Computed values

According to r2SCAN and HSE06, SrRuIrO₆ (#149) has an ion-clamped dielectric constant of 7.05, a vibrational part of the static dielectric constant of 8.31, a refraction index of 2.65, a refractive index anisotropy (Δn) of 1.133, an electronic zero-frequency reflectivity R(0) of 0.205 and a high-frequency polarizability α∞ of 19.9 Å³ per formula unit. At the HSE level, NaSb₃F₁₀ (#173) shows an ion-clamped dielectric constant of 2.46, a refraction index of 1.57, a refractive index anisotropy (Δn) of 0.090, an electronic zero-frequency reflectivity R(0) of 0.049 and a high-frequency polarizability α∞ of 17.5 Å³ per formula unit. At the r2SCAN+U and HSE06 level, Co(VO)2(PO4)2·4H2O (P-1) shows an ion-clamped dielectric constant of 2.81, a vibrational part of the static dielectric constant of 2.99, a refraction index of 1.68, a refractive index anisotropy (Δn) of 0.011, an electronic zero-frequency reflectivity R(0) of 0.064 and a high-frequency polarizability α∞ of 23.5 Å³ per formula unit. According to r²SCAN, K2YNb5O15 (Cmmm) (remark: has imaginary modes) has an ion-clamped dielectric constant of 5.41, a refraction index of 2.33, a refractive index anisotropy (Δn) of 0.153, an electronic zero-frequency reflectivity R(0) of 0.159, a high-frequency polarizability α∞ of 43.8 Å³ per formula unit and a highest polar longitudinal optical phonon frequency of 923 cm^-1. According to r²SCAN, AgScW₂O₈ (#15) has an ion-clamped dielectric constant of 5.18, a vibrational part of the static dielectric constant of 11.2, a refraction index of 2.27, a refractive index anisotropy (Δn) of 0.144, an electronic zero-frequency reflectivity R(0) of 0.152 and a high-frequency polarizability α∞ of 20.5 Å³ per formula unit. At the HSE level, P₂S₇ (#2) shows an ion-clamped dielectric constant of 4.77, a refraction index of 2.19, a refractive index anisotropy (Δn) of 0.322, an electronic zero-frequency reflectivity R(0) of 0.138 and a high-frequency polarizability α∞ of 28.5 Å³ per formula unit. At the HSE level, Ni₂V₂O₇ (nickel(II) pyrovanadate) (#12) shows an ion-clamped dielectric constant of 4.91, a refraction index of 2.22, a refractive index anisotropy (Δn) of 0.116, an electronic zero-frequency reflectivity R(0) of 0.143 and a high-frequency polarizability α∞ of 17.5 Å³ per formula unit. According to HSE, AlMoO4 (Cmmm) has an ion-clamped dielectric constant of 5.22, a refraction index of 2.28, a refractive index anisotropy (Δn) of 0.552, an electronic zero-frequency reflectivity R(0) of 0.153 and a high-frequency polarizability α∞ of 8.37 Å³ per formula unit. At the HSE level, Ba4Ti3O10 (I4/mmm) shows an ion-clamped dielectric constant of 4.91, a refraction index of 2.21, a refractive index anisotropy (Δn) of 0.033, an electronic zero-frequency reflectivity R(0) of 0.143 and a high-frequency polarizability α∞ of 31.7 Å³ per formula unit. According to r²SCAN, BaZn₂V₂O₈ (#147) has an ion-clamped dielectric constant of 3.22, a vibrational part of the static dielectric constant of 5.21, a refraction index of 1.79, a refractive index anisotropy (Δn) of 0.034, an electronic zero-frequency reflectivity R(0) of 0.081 and a high-frequency polarizability α∞ of 22.1 Å³ per formula unit. At the HSE level, TlH₂PO₃ (thallium(I) dihydrogen phosphite) (#33) shows an ion-clamped dielectric constant of 2.90, a refraction index of 1.70, a refractive index anisotropy (Δn) of 0.024, an electronic zero-frequency reflectivity R(0) of 0.067 and a high-frequency polarizability α∞ of 9.34 Å³ per formula unit. At the HSE level, Ruddlesden–Popper BaLa₂In₂O₇ shows an ion-clamped dielectric constant of 4.09, a refraction index of 2.02, a refractive index anisotropy (Δn) of 0.007, an electronic zero-frequency reflectivity R(0) of 0.115 and a high-frequency polarizability α∞ of 22.3 Å³ per formula unit. According to HSE, Ag2S (Cmcm) has an ion-clamped dielectric constant of 7.38, a refraction index of 2.72, a refractive index anisotropy (Δn) of 0.236, an electronic zero-frequency reflectivity R(0) of 0.213 and a high-frequency polarizability α∞ of 9.93 Å³ per formula unit. Measurements on Ag2S (P21/c) find a refractive index of 3.55 (at 589 nm, only one index listed). At the HSE level, Ag₂W₂O₇ (silver pyrotungstate) (#2) shows an ion-clamped dielectric constant of 4.44, a refraction index of 2.11, a refractive index anisotropy (Δn) of 0.120, an electronic zero-frequency reflectivity R(0) of 0.127 and a high-frequency polarizability α∞ of 19.2 Å³ per formula unit. According to HSE, Ba₃SrN₂F₂ (#8) has an ion-clamped dielectric constant of 4.41, a refraction index of 2.10, a refractive index anisotropy (Δn) of 0.219, an electronic zero-frequency reflectivity R(0) of 0.126 and a high-frequency polarizability α∞ of 22.2 Å³ per formula unit. At the r²SCAN level, AgIr(SO₄)₂ (#12) (remark: has imaginary modes) shows an ion-clamped dielectric constant of 3.53, a vibrational part of the static dielectric constant of 3.72, a refraction index of 1.88, a refractive index anisotropy (Δn) of 0.091, an electronic zero-frequency reflectivity R(0) of 0.093 and a high-frequency polarizability α∞ of 16.4 Å³ per formula unit.